| Compound | System | Method | Remark | Result |
|---|---|---|---|---|
| adlayer of tmeda on Al-terminated NiAl(100) | 1.49 nm² cell, tmeda: tetramethylethylenediamine | RPBE//rev-vdW-DF2 | not checked against measurements | average E_ads at 0.7 adsorbates/nm², negative for exothermic adsorption -0.27 eV; average E_ads at 1.3 adsorbates/nm², negative for exothermic adsorption -0.03 eV; average E_ads at 2.7 adsorbates/nm², negative for exothermic adsorption 0.13 eV |
| CO overlayer on RuAl(110) with both Al and Ru exposed | slab cell with a surface area of 1.01 nm² | optB88-vdW//rev-vdW-DF2 | not checked against measurements; a forced packing, past saturation | average E_ads at 13.8 adsorbates/nm², negative for exothermic adsorption -1.39 eV; average E_ads at 15.8 adsorbates/nm², negative for exothermic adsorption -1.02 eV |